Calculated properties

DFT (PBEsol) gives a (111) film of Ru (about 13 Å thick) a theoretical E_gap of 0.00 eV.
DFT (PBEsol) predicts that In2PBr in Pmn21 has a B0 of 28 GPa.